{"compound": "alpha-gallium nitride", "system": "vacancy–B defect pair (V_N–B_Ga), lowest-energy structure taken separately for each charge", "method": "r²SCAN", "remark": "not checked against measurements", "charge-state +3 relaxation volume, Fermi level pinned to the valence band edge [Å^3]": 1.2, "relaxation volume (charge state +3, electron reservoir at the CBM) [Å^3]": 18.3, "∂E^f/∂ε_biax, (001) plane, tensile ε > 0, q = +3, E_F = VBM [meV/%]": -158, "rate of change of the formation energy with uniaxial-stress tensile strain along [100], q = +3, Fermi energy at the valence band edge, lowest value over orientations [meV/%]": -83, "upper limit over orientations of the formation energy vs. tensile strain slope, uniaxial stress along [100], charge +3, Fermi energy at the valence band edge [meV/%]": 5}
{"compound": "Mo(110) with its terrace covered by 0.9 Cl per nm²", "system": "etch step *MoCl2 + *Cl → MoCl3(g) (the Mo is an adatom, and takes Cl from the terrace), cell area 1.12 nm²", "method": "r²SCAN+rVV10", "remark": "not checked against measurements; other bonds change too", "reaction energy to the adsorbed products, before desorption [eV]": 0.65}